[r2SCAN+rVV10] 180° domain wall on (010) in polar orthorhombic (Pca21) HfO2, with the tetragonal pattern reversed and the polar layers shifted by half a cell, strained across the polar axis by 0% along a and -3% along b (remark: not checked against measurements): computed band gap Eg (of a single domain, on the supercell's k-mesh) = 4.93 eV, computed band gap Eg (with the walls, on the supercell's k-mesh) = 4.08 eV, valence-band offset relative to a single domain = 0.59 eV, Ec − Ec(single domain) = -0.26 eV